According to DFT-r2SCAN, Sr2Ru3O10 [P-1, No. 2] has a density of 5.33 g/cm³ and a cohesive energy of 5.04 eV/atom. At the DFT-r2SCAN level, spinel MgV2O4 shows a density of 4.27 g/cm³, an energy above competing phases of -20 meV/atom and a cohesive energy of 5.97 eV/atom. When it is measured, the density is 4.246 g/cm³ (spinel, X-ray density). At the DFT-r2SCAN level, LiBa2ZnFeN3 [Cc, No. 9] shows a density of 5.16 g/cm³, an energy above competing phases of 94 meV/atom and a cohesive energy of 3.79 eV/atom. At the DFT-r2SCAN level, Sr2O(CN2) [Ibam] shows a density of 3.91 g/cm³, an energy above competing phases of 60 meV/atom and a cohesive energy of 5.52 eV/atom. At the r²SCAN+rVV10 level, Hg2SiSe2S2 [C2, No. 5] shows a density of 6.37 g/cm³, an energy above competing phases of 61 meV/atom and a cohesive energy of 2.96 eV/atom. According to DFT-r2SCAN, Zr2CuSi [P21/m] has a density of 6.40 g/cm³, a cohesive energy of 5.50 eV/atom and a states at Fermi level of 0.924 per eV per atom. According to DFT-r2SCAN, LiPdH3 [Pm-3m, No. 221] has a density of 4.58 g/cm³, an energy above competing phases of 11 meV/atom, a cohesive energy of 2.84 eV/atom and a states at Fermi level of 0.11 per eV per atom. According to DFT-r2SCAN, Mn2Pd3 [Cmmm] has a density of 9.63 g/cm³, an energy above competing phases of 13 meV/atom, a cohesive energy of 4.24 eV/atom and a states at Fermi level of 0.34 per eV per atom. According to r²SCAN+rVV10, Tb3Cu4Sn4 [Immm, No. 71] has a density of 8.97 g/cm³, an energy above competing phases of -23 meV/atom and a states at Fermi level of 0.19 per eV per atom. According to DFT-r2SCAN, Hf5Ga3 [I4/mcm, No. 140] has a density of 11.75 g/cm³, an energy above competing phases of 68 meV/atom, a cohesive energy of 5.49 eV/atom and a states at Fermi level of 0.58 per eV per atom. At the DFT-r2SCAN level, AcNiGa3 [I4mm, No. 107] shows a density of 8.29 g/cm³, an energy above competing phases of 18 meV/atom, a cohesive energy of 3.94 eV/atom and a states at Fermi level of 0.47 per eV per atom. At the DFT-r2SCAN level, Cs2AgF6 [I4/mmm] shows a density of 4.36 g/cm³, an energy above competing phases of -33 meV/atom and a cohesive energy of 3.07 eV/atom.